DFT results

Q: What does r2SCAN give for a Ga atom (bonded to 4 O; 3.37 Å from the defect) at interstitial H (charge -1; as H on metal; nearest metals Ga at 1.5 Å, Ga at 2.5 Å, Ga at 2.8 Å, Ga at 2.9 Å and Ga at 2.9 Å) in a-Ga-Zn-O (cation ratio Ga:Zn = 5:1) (remark: not checked against measurements; a learned potential made the glass; usually not the lowest form at this charge; includes a lasting rearrangement of the glass; without the cell's charged background, about 0.2 eV higher per unit of positive charge; with the core hole its sign may differ)?
A: The initial-state ΔBE(Ga 1s) vs. the Ga mean in the defect-free film is 0.09 eV and the Ga 1s BE shift (initial state only, same atom, defective minus pristine) is 0.06 eV.

Task: estimate the PBEsol on HSE06 geometries result for a vacancy–hydrogen defect pair (v_O–H_i) in zircon-type ZrSiO4 (0 charge state, S = 1/2, symmetry close to Cs) (remark: this charge is never the stable one).
Answer: total hydrogen spin population 0.14 electrons, total oxygen spin population 0.19 electrons, total silicon spin population 0.06 electrons and total zirconium spin population 0.61 electrons

Task: estimate the HSE06 on r2SCAN geometries result for an O atom (neighbours Ga at 1.84 Å (which has 3 O), Ga at 1.88 Å (4 O), Zn at 2.01 Å (3 O); 2.56 Å from the defect) at an O vacancy holding one H (charge 0; as H on metal; the missing O was bonded to 2 Ga and 2 Zn; nearest metals Zn at 1.8 Å, Ga at 2.1 Å, Zn at 2.6 Å, Ga at 2.8 Å and Zn at 3.1 Å) in a-Ga-Zn-O (cation ratio Ga:Zn = 1:1) (remark: a learned potential made the glass; it may ionize in a larger cell; this form is never the stable one in HSE06).
Answer: integrated s spin density within the atom's PAW sphere 0.009 electrons and p spin population ρp inside the atom's PAW sphere 0.042 electrons

Q: What does PBEsol ΔSCF on HSE06 geometries give for a Si atom (bonded to 4 N at 1.79 to 1.88 Å and 1 Si at 2.40 Å; bonded to the added Si; 6.2 Å into the amorphous Si3N4 from the other interface) at interstitial Si (charge 0; 6.6 Å into the amorphous Si3N4 from the interface) in a stack of SiO2 film on Si3N4 (remark: atoms' shifts narrowly missed their lab check; one small model of the interface; includes a wider rearrangement of the stack; a bond of the stack has broken; the frozen core made Si's shifts 12% too large in test molecules)?
A: The Si 2p chemical shift relative to the same atom in the absence of the defect is -0.72 eV, the initial-state component of the Si 2p CLS vs. the same atom in the defect-free cell is -0.42 eV and the final-state contribution to the Si 2p core-level shift relative to the same atom without the defect is -0.30 eV.

Q: What does r2SCAN+rVV10 give for the reaction Cu* + DME(g) → Cu(DME)* (DME = 1,2-dimethoxyethane) at a top Cu atom (originally bonded to 3 Cl) on (110) surface of CuCl (periodic surface cell, 1.60 nm² in area) (remark: not checked against measurements; the whole slab distorted, so it may not be the real surface)?
A: The energy change on ligand uptake is -0.94 eV.

Task: estimate the rev-vdW-DF2 result for the surface reaction AlH(CH3)2_ad → Al(CH3)2_ad + H_ad on Al-terminated Al3Ti(110) in the presence of 15.0 coadsorbed F per nm² (slab area 1.4 × 10⁻¹⁴ cm² per cell) (remark: this method missed its lab check on clean surfaces' barriers; the surface itself rearranges; an adsorbed state may be short-lived; the layer has a lower arrangement that the search missed; the saddle has no imaginary mode on a rigid slab; may include a further rebuilding of the surface).
Answer: barrier height from the adsorbed reactant to the transition state 0.21 eV

Task: estimate the PBE0-D3(BJ)/SMD//B3LYP-D4 result for the aqueous oxidation of the Zn-Te bond of Zn(OH)(H2O)2-TeH (a cluster model of ZnTe) by Br2 (3 further explicit waters, etchant at 1 mol/L, multistep oxidation) (remark: this method missed its lab check; a structure keeps a stray imaginary mode; includes the metal's uptake of water; the metal may hold too few waters).
Answer: G(product complex) − G(separated reactants) at 25 °C -199.4 kJ/mol

Q: What does r2SCAN+rVV10 with HSE06 band edges give for a substitutional rhenium impurity at the cadmium site (Re_Cd) in magnesium cadmium telluride (Mg3CdTe4) [P-43m, #215] (alloy with an ordered atomic arrangement) (remark: spin-orbit coupling matters here, and is left out; less sure for a partly filled d or f shell; the host's gap may be too narrow)?
A: The (2+/+) double donor level above the valence band is 0.57 eV and the (2+/+) double donor level below the conduction band is 2.18 eV.

Q: What does rev-vdW-DF2//r2SCAN+rVV10 give for the reaction NH2(g) + H* → NH3(g) (abstraction by a radical) at a surface C atom on 4H-SiC(000-1):H surface (simulation box cross-sectional area: 0.98 nm2) (remark: r2SCAN+rVV10 missed its lab check on barriers)?
A: The energy barrier relative to the adsorbed reactants is -0.05 eV, the energy of the activated complex with the isolated reactants taken as zero is -0.24 eV, the back-reaction barrier from the surface-bound products is 0.49 eV and the overall ΔE‡ including the desorption step (greatest rise from any state to any that follows it) is 0.23 eV.

Task: estimate the DD-PBE0 on r2SCAN geometries result for Co_i in Si-rich a-SiN:H with 13 at.% H (charge state +1, averaged over cells) (remark: not checked against measurements; the glass is a bond-switching model; an electronic state is unsure).
Answer: activation barrier for moving 10 Å from the ground-state site 2.12 eV

Task: estimate the r2SCAN result for a beryllium–indium defect pair (Be_Ga–In_Ga) in GaN (gallium nitride) (charge -1, atom: N with 1 Be at 1.78 Å, 2 Ga at 1.92 to 1.93 Å and 1 In at 2.09 Å, 1.8 Å from the defect).
Answer: net Bader charge on N in the ground state -1.71 e and N Bader charge variation ΔQ with respect to the perfect lattice -0.10 e

Task: estimate the LAK on r2SCAN geometries result for a Ga atom (bonded to 4 O; 3.03 Å from the defect) at interstitial H (charge -1; as H on metal; nearest metals Ga at 1.6 Å, Ga at 2.7 Å, Zn at 2.8 Å, Zn at 3.0 Å and Ga at 3.0 Å) in a-Ga-Zn-O (cation ratio Ga:Zn = 2:1) (remark: such values missed their lab check; a learned potential made the glass; usually not the lowest form at this charge; includes a lasting rearrangement of the glass; the sign means little, as η is near 1).
Answer: ⁷¹Ga quadrupole coupling C_Q (eQV_zz/h) 12.6 MHz